- Ti4InSiC2 (space group No. 187): SevenNet-0 (machine-learned potential) second-order elastic constant C44 67.03 GPa, Poisson's ratio (Hill) 0.312, polycrystalline longitudinal sound velocity 6.614 km/s, v_t (polycrystal) 3.457 km/s, Θ_D (elastic) 477.1 K
- Ti6PdAu (space group No. 200): WC N(E) within ~0.4 eV of E_F 1.250 states/eV per atom
- Sc12InAl3 (space group P4/mmm), Cd substituting for Al (site 2 of 2), 1 in 6: DFT (r2SCAN) N(E) within ~0.4 eV of E_F 1.315 states/eV per atom
- KNaMnH6 (space group No. 216): RPA@r²SCAN (remark: doubtful: it includes the strain energy of another functional's geometry) ΔE_f -0.1 eV per atom